Calculated properties

When tetragonal CaYIn$_{6}$ (P4/mmm, #123) is calculated with time-dependent r2SCAN, the energy of the dominant peak in the electron energy-loss spectrum from time-dependent DFT is 12.1 eV.
When an orthorhombic ZnPdPt$_{2}$O$_{6}$(021) slab (Cmmm, #65) is calculated with r2SCAN, the γ$_{surf}$ is 1.43 J/m^2.
We ran r2SCAN on orthorhombic BiSc$_{3}$Te$_{2}$ (Immm, #71) and found that its bulk modulus is 65 GPa.
We ran r2SCAN+rVV10 on trigonal Ta$_{2}$V$_{3}$Ru (P$\bar{3}$m1, #164) and found that its net magnetization is 0.00 μB/atom.